Experimentally, GaSb (4-coordinated, F-43m) has a bulk modulus of 56.1 GPa. r2SCAN+rVV10 gives GaSb (No. 166) a bulk modulus B of 54 GPa. r2SCAN+U gives Ba2MnTaO6 (C2/c) a hole effective mass along [010] of 1.1 m_e, a m*h (5° off [101]) of 1.1 m_e and a m*h (5° off [10−1]) of 1.5 m_e. r2SCAN+U predicts that GaAl2VO6 (No. 146) has a C11 of 426 GPa, a C12 of 191 GPa, a C13 of 133 GPa, a C33 of 395 GPa, a C44 of 106 GPa and a C14 of 15.0 GPa. r²SCAN predicts that YNiZnGa2 (No. 119) has a Ni–Ga nearest-neighbor distance of 2.42 angstrom, a Zn–Ga nearest-neighbor distance of 2.42 angstrom and an Y–Ga nearest-neighbor distance of 3.14 angstrom. r²SCAN gives Fe2RuIr6 (P-1) a C44 of 141 GPa, a C55 of 139 GPa, a C66 of 159 GPa, a C14 of -3.6 GPa, a C15 of -2.5 GPa and a C16 of 0.3 GPa. r²SCAN predicts that V2Pd8Si (No. 71) has an occupation n_3d per V atom of 3.7, an EF-referenced center of mass of the occupied V 3d partial DOS of -2.01 eV, an occupation n_4d per Pd atom of 9.3, an EF-referenced center of mass of the occupied Pd 4d partial DOS of -3.37 eV, an occupation n_3p per Si atom of 2.7 and an EF-referenced center of mass of the occupied Si 3p partial DOS of -4.51 eV. r²SCAN gives the 119Sn nuclear gamma resonance (NGR) spectrum of Ti3TaSn2C2 (No. 156) a site-averaged isomer shift δIS (CaSnO3 or SnO2 reference) of 1.99 mm/s. r²SCAN predicts that La8CoGa3 (No. 186) has a magnetization M of 0.00 μB per atom. r2SCAN shifted to the HSE06 gap+SOC gives LaNiBi (No. 216) a direct contribution to the absorption coefficient at 589 nm of 54 per μm and a maximum theoretical PV efficiency for a 0.5-micrometer-thick absorber (direct absorption only) of 6.1 %. r2SCAN+rVV10 gives claudetite (As2O3) a mdh* of 4.8 m_e, a NV (300 K) of 2.7e+20 per cm³ and an energy separation between the two highest valence bands of 0.00 eV. r2SCAN shifted to the HSE06 gap predicts that Cs2BaAs2O6 (No. 12) has a refractive index nb at 589 nm of 1.76, a refractive index at 589 nm for light polarized at 11° to a of 1.76 and a principal index of refraction at λ = 589 nm with vibration direction 22° from c of 1.80. r2SCAN+rVV10 gives BaCeAlS4 (No. 11) a computed bandgap energy of 1.00 eV. r²SCAN predicts that Sc4MnPt5 (No. 123) has an unscreened free-carrier plasma energy ħω_p of 6.47 eV, a minimum Drude plasma frequency over polarization directions of 5.80 eV, a lowest-energy plasmon of 11.86 eV, a LSPR quality factor −ε′/ε″ (λ = 633 nm) of 0.86, a percentage of solar radiation absorbed by an opaque slab of 35 % and a T_vis of a 10 nm film of 49 %. r2SCAN+rVV10 gives TiGeSe3 (No. 2) a ratio of bulk modulus to shear modulus of 1.69, a longitudinal sound velocity vL of 3.54 km/s, a shear wave velocity of 2.04 km/s, a vm of 2.26 km/s, a characteristic Debye temperature Θ of 237 K and a minimum phonon thermal conductivity of 0.52 W/m-K. r²SCAN gives HfZrNiAs (No. 11) an ε2 at 0.5 eV excluding the intraband (Drude) term of 58, an ε2 at 0.75 eV excluding the intraband (Drude) term of 48, an ε2 at 1 eV excluding the intraband (Drude) term of 31, an ε2 at 1.25 eV excluding the intraband (Drude) term of 20, an ε2 at 1.5 eV excluding the intraband (Drude) term of 16 and an ε2 at 2 eV excluding the intraband (Drude) term of 15. r²SCAN gives Pt8Al2Ge (No. 12) a ρλ along the worst axis of 27.9 ×10⁻¹⁶ Ω m².